First-principles data

Calculations on Pb$_3$SnS$_4$ (space group P2$_1$/m, #11) with LDA yield a computed largest gap near E$_F$ of 0.572 eV and a computed gap between the highest occupied and lowest unoccupied levels of 0.572 eV. With r²SCAN, we obtain for the neutral point defect He$_{i}$ in Ba$_2$Cu$_2$CoO$_2$S$_2$ (space group I4/mmm, #139) (supercell size: 36 atoms) a largest local spin magnetic moment μ$_{spin}$ of 2.368 μ_B. With SOGGA, we obtain for Ta substituting for Ti in beta-Ti3Au (space group Pm-3n) (1 in 24) an electronic density of states near the Fermi level (within about 0.4 eV) of 1.071 states/eV per atom. With HSE06+D3(BJ), we obtain for Bi substituting for Se (site 2 of 3) in Ga8Te4Se3S (space group P1) (1 in 6) (remark: doubtful: it includes the strain energy of another functional's geometry) a substitution energy E$_{sub}$ of 2.26 eV. Calculations on Co$_2$Zn$_2$Ga (space group P4/mbm, #127) with PBEsol+DMFT yield a largest local d moment surviving at long times in the paramagnet of 0.131 μ_B, a largest instantaneous d-shell magnetic moment of 1.342 μ_B and a quasiparticle mass enhancement factor m*/m$_b$ of 1.400. With optPBE-vdW, we obtain for the (010) surface of La3Bi2Te (space group Immm) (9.8 Å film) a workfunction of 3.33 eV. With PBEsol, we obtain for the (1 1 0) facet of TiNbSi$_4$ (space group F222, #22) (film thickness 6.2 Å) a workfunction of 4.24 eV. With PBEsol, we obtain for a neutral Au-on-In antisite in YAuIn (space group P31m) (27-atom cell, from the pure elements) a formation enthalpy of 0.00 eV. Calculations on a neutral In vacancy (next to 6 Pt) in La2Pt3NiIn2 (space group P3m1) (32-atom cell) with r²SCAN+rVV10 yield an electronic density of states near the Fermi level (within about 0.4 eV) of 0.491 states/eV per atom. With r²SCAN, we obtain for In$_2$Ga$_2$Te$_3$S$_3$ (space group Cm, #8) (remark: doubtful: it includes the strain energy of another functional's geometry) an enthalpy of formation of -0.53 eV/atom. Calculations on the neutral point defect Vac$_{Au}$ in AuGeAs$_2$ (space group I$\bar{4}$2d, #122) (supercell size: 32 atoms) with r²SCAN+rVV10 yield an electronic density of states near the Fermi level (within about 0.4 eV) of 0.440 states/eV per atom. With LDA, we obtain for CaHf$_2$Ir$_2$ (space group I4/mmm, #139) an electronic density of states near the Fermi level (within about 0.4 eV) of 0.603 states/eV per atom. Calculations on the (1 1 0) facet of MgPd$_2$Cu (space group Fm$\bar{3}$m, #225) (film thickness 6.4 Å) with PBEsol yield a workfunction of 4.49 eV. Calculations on the (11-20) surface of MoN2 (space group P-6m2) (5.8 Å film) with r²SCAN+SOC yield a workfunction of 3.33 eV. With r²SCAN, we obtain for the point defect Cl$_{Sb}$ in zinc-blende GaSb (1/16 substitution) a unit cell dimension a of 6.155 Å, an average distance from the impurity site to the 4 nearest atoms of 2.733 Å and a relative change in mean atomic volume of 1.118 %. With PBEsol, we obtain for the neutral point defect Vac$_{Al}$ in Cd$_4$Al$_6$O$_{12}$S (space group I$\bar{4}$3m, #217) (supercell size: 46 atoms) a total spin moment per cell of 3 μ_B and a largest local spin magnetic moment μ$_{spin}$ of 0.536 μ_B.